Computed values

Q: What does AM05 give for the point defect Bi_Na (next to 8 Na) in ordered Na0.625Li0.375 in Im-3m (1-in-20 replacement)?
A: The mean density of states in a window of roughly ±0.4 eV centred on EF is 0.462 states/eV per atom.

Task: estimate the r²SCAN+rVV10 result for Ni substituting for Zn in YSc2Zn in P4/mmm (1 in 8).
Answer: mean density of states in a window of roughly ±0.4 eV centred on EF 1.158 states/eV per atom

Task: estimate the r2SCAN meta-GGA result for the point defect Nb_Co in CsCl-type CoSi (1-in-16 replacement).
Answer: mean density of states in a window of roughly ±0.4 eV centred on EF 0.264 states/eV per atom, spin polarization ratio near the Fermi energy 0.81 %, net spin magnetic moment per cell 11.89 μ_B and maximum local spin moment 0.982 μ_B

Task: estimate the r²SCAN+SOC result for the neutral point defect La_i in La3ScPd12 in P4/mmm (calculated in a cell of 32 atoms).
Answer: mean density of states in a window of roughly ±0.4 eV centred on EF 0.274 states/eV per atom

Task: estimate the r2SCAN meta-GGA result for a neutral Ni vacancy (site 2 of 3) in CoNi7 in P-6m2 (24-atom cell).
Answer: mean density of states in a window of roughly ±0.4 eV centred on EF 1.269 states/eV per atom, spin polarization ratio near the Fermi energy -77.19 %, net spin magnetic moment per cell 20.64 μ_B and maximum local spin moment 2.110 μ_B

Q: What does HSE06 hybrid DFT give for the point defect Mo_Au in purple plague (AuAl2) (12.5% Mo-doped)?
A: The mean density of states in a window of roughly ±0.4 eV centred on EF is 0.272 states/eV per atom.

Task: estimate the GFN1-xTB (tight binding) result for the point defect P_Ge (site 4 of 4) in Si5CGe4 in P1 (1-in-12 replacement) (remark: doubtful: the cells may differ in a second way, such as a distortion that only some of them made, so their differences needn't come from the stated change).
Answer: mean density of states in a window of roughly ±0.4 eV centred on EF 0.130 states/eV per atom

Task: estimate the HSE06 hybrid DFT result for the point defect Pt_Pd in MoSi2-type Ti2Pd in I4/mmm (1-in-9 replacement).
Answer: mean density of states in a window of roughly ±0.4 eV centred on EF 0.499 states/eV per atom

Task: estimate the r2SCAN meta-GGA result for the point defect Li_Cu (site 3 of 3) in TiCu3Zn4 in P4/mmm (1-in-12 replacement).
Answer: mean density of states in a window of roughly ±0.4 eV centred on EF 0.471 states/eV per atom

Task: estimate the WC result for Sr2ScTiO6 in C2/m.
Answer: mean density of states in a window of roughly ±0.4 eV centred on EF 0.615 states/eV per atom and maximum local spin moment 0.000 μ_B

Task: estimate the HSE12 result for P substituting for N (4-fold site) in Nb4N5 in I4/m (20% P).
Answer: mean density of states in a window of roughly ±0.4 eV centred on EF 0.317 states/eV per atom

Task: estimate the r²SCAN+rVV10 result for BaMnCoP2 in I-4m2.
Answer: mean density of states in a window of roughly ±0.4 eV centred on EF 0.576 states/eV per atom

Task: estimate the DFT (PBEsol) result for FePt4 in R-3m.
Answer: mean density of states in a window of roughly ±0.4 eV centred on EF 1.111 states/eV per atom, spin polarization ratio near the Fermi energy -2.47 % and maximum local spin moment 2.944 μ_B

Task: estimate the DFT (PBEsol) result for the point defect Bi_Sb in La5Ir2Sb in Fmmm (1-in-4 replacement).
Answer: mean density of states in a window of roughly ±0.4 eV centred on EF 0.927 states/eV per atom

Q: What does AM05 give for CaRhN in P42/mmc?
A: The mean density of states in a window of roughly ±0.4 eV centred on EF is 0.428 states/eV per atom.

Task: estimate the DFT-LDA result for the point defect Cu_Zn in Ba2IrZnN in P4/mmm (25% Cu-doped).
Answer: mean density of states in a window of roughly ±0.4 eV centred on EF 0.493 states/eV per atom